First-principles data

Q: What does PBEsol (partly with r2SCAN force constants) + T-matrix and Boltzmann transport give for a vanadium-on-Si substitution in 4H-SiC (4H phase, silicon k position, q = +1, orientation-averaged, no scattering by free electrons or holes) (remark: the same calculation in r2SCAN missed its lab check on dopants that give free carriers; the defect's scattering is probably a little low; from a small supercell, whose images affect the defect strongly)?
A: The defect density threshold for 10% suppression of κ$_{ph}$ at T = 300 K is 8.1e+18 cm⁻³ and the defect density threshold for 50% suppression of κ$_{ph}$ at T = 300 K is 1.4e+20 cm⁻³.